Simulation summary

orthorhombic WOF₃ (P2₁2₁2₁, #19) by r2SCAN+U => m*_h,b 14 m_0, m_h* along a 15 m_0
hexagonal LaPdGa (P6̄2m, #189) by r²SCAN => avg. Bader vol. (La) 21.9 Å³, avg. Bader vol. (Pd) 23.4 Å³, avg. Bader vol. (Ga) 19.7 Å³
monoclinic C₉H₁₃ClO₄ (P2₁, #4) by HSE06 => calculated smallest valence-to-conduction band separation at the same k-point 5.31 eV, calculated SOC-corrected band gap 5.18 eV
orthorhombic KNH₂SO₃ (potassium sulphamate) (Pbcm, #57) by r²SCAN => zz component of the K electric-field-gradient tensor in its principal axis system -0.60 ×10²¹ V/m², asymmetry parameter of the electric field gradient at K 0.05, absolute value of the nuclear quadrupole coupling constant of potassium 0.879 MHz, highest K NQR frequency 0.440 MHz, zz component of the N electric-field-gradient tensor in its principal axis system -8.58 ×10²¹ V/m², asymmetry parameter of the electric field gradient at N 0.36
Sc8FeGa3 (P63mc) by r²SCAN => first-neighbor distance r(Sc–Fe) 2.51 Å, first-neighbor distance r(Sc–Ga) 2.76 Å
tetragonal Sc₆NiRh (I4/mmm, #139) by r²SCAN => local magnetic moment on Ni 0.32 μ_B, local magnetic moment on Rh 0.09 μ_B
monoclinic Cs₂CeIn₂As₄ (C2/m, #12) by r2SCAN+rVV10 => avg. Bader vol. (Cs) 38.7 Å³, avg. Bader vol. (Ce) 20.8 Å³, avg. Bader vol. (In) 21.8 Å³, avg. Bader vol. (As) 36.0 Å³
orthorhombic Sc₂ZrRh₃Ge₃ (Amm2, #38) by r²SCAN => V/N 16.5 Å³/atom